Simulation summary

LiMg4GaP4 [C2/m, no. 12], gap: HSE06, wavelength: 589, thickness: 500 | r²SCAN with independent particles and HSE06's gap, where absorption reaches 1 per μm (remark: 0.92 eV above the gap) | E(α = 1 μm⁻¹) 2.24 eV
YSeCl [Pmmn], gap: HSE06, wavelength: 589, thickness: 500 | r²SCAN+D4 with independent particles and HSE06's gap, where absorption reaches 1 per μm (remark: by direct transitions alone, 0.62 eV above the indirect gap) | E(α = 1 μm⁻¹) 3.82 eV
InAlO3 [P6_3/mmc, no. 194] | r²SCAN+rVV10 with independent particles and G0W0's gap, where absorption reaches 1 per μm (remark: by direct transitions alone, 0.43 eV above the indirect gap) | E(α = 1 μm⁻¹) 5.25 eV
LiCuHfSe3 [Cmc2_1, no. 36], gap: HSE06, wavelength: 589, thickness: 500 | PBE with independent particles and HSE06's gap, where absorption reaches 1 per μm | E(α = 1 μm⁻¹) 1.31 eV
Na2Ni3S4 [Fmmm, no. 69], gap: HSE06, wavelength: 589, thickness: 500 | r²SCAN with independent particles and HSE06's gap, where absorption reaches 1 per μm (remark: by direct transitions alone, 0.50 eV above the indirect gap) | E(α = 1 μm⁻¹) 2.20 eV
K2Mo2O7 [P-1] | r²SCAN with independent particles and HSE06's gap, where absorption reaches 1 per μm | E(α = 1 μm⁻¹) 4.88 eV
Cd2WS4Br2 [Cm, no. 8] | r²SCAN+rVV10 with independent particles and HSE06's gap, where absorption reaches 1 per μm | E(α = 1 μm⁻¹) 2.22 eV
BiCdO3 [R3, no. 146], gap: HSE06, wavelength: 589, thickness: 500 | r²SCAN with independent particles and HSE06's gap, where absorption reaches 1 per μm (remark: by direct transitions alone, 0.33 eV above the indirect gap) | E(α = 1 μm⁻¹) 1.92 eV